With r2SCAN on HSE06 geometries, we obtain for the F-Mg pair (Fᵢ–Mg_Ga) in Ga1 N1 (charge -1, spin 1/2, about Cs symmetry, nucleus: Ga with 4 N at 1.89 to 1.96 Å, 1.89 Å from the atom with the most spin) a nuclear quadrupole coupling constant (NQCC) of gallium-69 of 18.5 MHz and an atomic spin population (Voronoi partitioning) of -0.004 electrons.
Calculations on an Ag atom occupying a Ga lattice site (Ag_Ga) in monoclinic Ga₂O₃ (charge +1, spin 1/2, on the Ga site with 6 O at a mean 2.00 Å, about C1 symmetry, nucleus: Ga with 4 O at 1.83 to 1.85 Å, 1.85 Å from the atom with the most spin) with PBEsol on HSE06 geometries yield a nuclear quadrupole coupling constant (NQCC) of gallium-69 of 12.7 MHz and an atomic spin population (Voronoi partitioning) of 0.003 electrons.